{"compound": "uncovered (0001) face of ruthenium", "system": "surface Ru atom (bonded to 9 Ru, and to Br of the adsorbate; level with the adsorbate-free surface's top heavy atom; one of 4 alike) beside intact adsorbed HfBr4, adsorbed at an areal density of 0.99/nm²", "method": "RPBE ΔSCF on r²SCAN+rVV10 geometries", "remark": "its lab check passed, but had no case like this", "Ru 3d5/2 XPS peak position on a Fermi-referenced binding-energy scale calibrated with one measured line [eV]": 279.62, "Ru 3d5/2 CLS relative to the substrate component [eV]": -0.37}
{"compound": "bare RuAl(110)", "system": "surface Ru atom (bonded to 6 Al and 4 Ru, and to O of the adsorbate; 0.1 Å above the adsorbate-free surface's top heavy atom) beside intact adsorbed H2O, coverage 1.00 per nm²", "method": "RPBE ΔSCF on r²SCAN+rVV10 geometries", "remark": "its lab check passed, but had no case like this; its calibration, in a metal, may not carry over", "Ru 3d5/2 XPS peak position on a Fermi-referenced binding-energy scale calibrated with one measured line [eV]": 278.79}
{"compound": "α-cristobalite SiO2(101) with 4.9 single silanols per nm²", "system": "Ru atom (in a molecule with no bond to the surface; bonded to 10 C) of intact adsorbed (benzene)(1,3-cyclohexadiene)ruthenium, coverage 0.61 per nm²", "method": "HSE06 ΔSCF on r²SCAN+rVV10 geometries", "remark": "its lab check passed, but had no case like this; its calibration, in a metal, may not carry over; less sure for a transition metal in a compound", "BE(Ru 3d5/2) relative to E_vac of the surface prior to adsorption (single-line experimental calibration) [eV]": 285.42}
{"compound": "uncovered (110) face of molybdenum", "system": "Ru atom (in C8H10O2Ru; bonded to 6 C, and to 2 Mo of the surface) of reacted tricarbonyl(2,3-dimethylbutadiene)ruthenium (split into C8H10O2Ru (on Mo) and CO (on Mo)), adsorbed at an areal density of 0.89/nm²", "method": "RPBE ΔSCF on r²SCAN+rVV10 geometries", "remark": "its lab check passed, but had no case like this; its calibration, in a metal, may not carry over; other products may be lower; less sure for a transition metal in a compound", "Ru 3d5/2 XPS peak position on a Fermi-referenced binding-energy scale calibrated with one measured line [eV]": 280.37}
{"compound": "(2×2)-O_fcc/Ir(111) at θ_O = 0.25", "system": "Ru atom (in C10H9Ru; bonded to 10 C) of the adsorbed product of the step RuCp2 → C10H9Ru* + H* (RuCp2 dissociates at a C-H bond of a ring), adsorbed at an areal density of 0.98/nm²", "method": "RPBE ΔSCF on r²SCAN+rVV10 geometries", "remark": "its lab check passed, but had no case like this; its calibration, in a metal, may not carry over; the product may have lower forms; less sure for a transition metal in a compound", "Ru 3d5/2 XPS peak position on a Fermi-referenced binding-energy scale calibrated with one measured line [eV]": 279.92}
{"compound": "clean (0001) face of Al2O3 in the alpha phase", "system": "Ru atom (bonded to 10 C, and to Al of the surface) of intact adsorbed Ru(EtCp)2, adsorbed at an areal density of 0.73/nm²", "method": "HSE06 ΔSCF on r²SCAN+rVV10 geometries", "remark": "its lab check passed, but had no case like this; its calibration, in a metal, may not carry over; less sure for a transition metal in a compound", "BE(Ru 3d5/2) relative to E_vac of the surface prior to adsorption (single-line experimental calibration) [eV]": 286.15}
{"compound": "bare amorphous InGaZnO4", "system": "Ru atom (bonded to 4 O, and to 2 O of the surface) of intact adsorbed RuO4, coverage 0.86 per nm²", "method": "r²SCAN ΔSCF on r²SCAN+rVV10 geometries", "remark": "its lab check passed, but had no case like this; one small patch, and a learned potential made the glass; its calibration, in a metal, may not carry over; less sure, as electrons probably drifted into a level that the hole pulls down; functionals disagree widely; less sure for a transition metal in a compound", "BE(Ru 3d5/2) relative to E_vac of the surface prior to adsorption (single-line experimental calibration) [eV]": 292.99}